First-principles data

With PET-OMat-S (machine-learned potential), we obtain for Hf3V5N8 [Pmm2] a volume of 9.8 A^3/atom. With EAM (force field), we obtain for L12 Pt$_{3}$Al a lowest q = 0 optical phonon frequency ν$_{opt}$ (minus sign if imaginary) of 93.15 1/cm. Calculations on Sr$_{2}$HfSnO$_{6}$ [No. 87] with r2SCAN meta-GGA yield a volume of 13.5 A^3/atom. Calculations on Ag$_{2}$BiPO$_{6}$ [No. 146] (+1.2% uniaxial strain along [0001]) with SevenNet-l3i5 (machine-learned potential) yield an energy relative to the unstrained structure of 0.287 meV atom⁻¹ and a uniaxial tensile stress (negative in compression) of 0.586 GPa. Calculations on Ga$_{5}$N$_{2}$P$_{2}$As [No. 160] (+2% uniaxial strain along [0001]) with r2SCAN meta-GGA yield a calculated bandgap of 0.00 eV. Calculations on K2Br3 [R-3c] (at 8 GPa) with r2SCAN meta-GGA (remark: doubtful) yield a D(E) averaged from about 0.2 eV below to about 0.2 eV above E$_{F}$ of 0.469 states/eV per atom. Experiment gives unstrained InGaZnO4 (R-3m) a band gap of 3.5 eV (single crystal). Calculations on IGZO (InGaZnO$_{4}$) [No. 160] (-3.6% uniaxial strain along [0001]) with LAK yield a calculated bandgap of 2.07 eV. Calculations on half-Heusler ScPtSb [No. 216] with DFT (PBEsol) yield a Poisson's ratio ν$_{H}$ in the Hill approximation of 0.297, a v$_{L}$ (polycrystal) of 4.609 km/s, a transverse elastic wave velocity in the polycrystal of 2.476 km/s and an elastic Debye temperature θ$_{D}$ of 298.7 K. Calculations on W$_{3}$MoS$_{6}$Se$_{2}$ [No. 44] (-1% biaxial strain in the (010) plane) with PBE+D3(BJ) yield a m$_{h}$* (harmonic average over directions) of 0.756 m_0, an energy relative to the unstrained structure of 3.355 meV atom⁻¹ and a mean in-plane stress σ$_{∥}$ (positive = tensile) of -2.888 GPa. Calculations on Au3La [Fm-3m] with PET-MAD-S 1.6 (machine-learned potential) (remark: without LO-TO splitting) yield an ω$_{max}$(Γ) of 116 1/cm. With DFT (PBE), we obtain for Ca$_{3}$PbF$_{8}$ [No. 123] a ΔH$_{f}$ of -3.52 eV per atom. With SevenNet-l3i5 (machine-learned potential), we obtain for LiCs$_2$SbCl$_6$ [Fm$\bar{3}$m] (under 4 GPa pressure) a volume of 26.3 A^3/atom. With DFT (PBEsol), we obtain for YLu$_{2}$F$_{9}$ [No. 164] (remark: doubtful) a unit cell dimension a of 3.877 Å, a cell length c of 12.85 Å, an average distance from each atom to its closest neighbor of 2.212 Å, a shortest Lu nearest-neighbour distance of 2.133 Å and a longest Lu bond length in the first coordination shell of 2.284 Å. With DFT (PBEsol), we obtain for In$_{5}$As$_{4}$Sb [No. 119] (+1.5% shear strain between [100] and [001]) an average distance from each atom to its closest neighbor of 2.657 Å, a shortest Sb nearest-neighbour distance of 2.770 Å and a longest Sb bond length in the first coordination shell of 2.784 Å. With MACE-MPA-0 (machine-learned potential), we obtain for Ta2W3Re [Cmm2] a ΔH$_{f}$ of -0.04 eV per atom. Calculations on Sc$_{6}$InN$_{7}$ [No. 166] with r2SCAN meta-GGA (remark: doubtful: it includes the strain energy of another functional's geometry) yield a ΔH$_{f}$ of -1.88 eV per atom.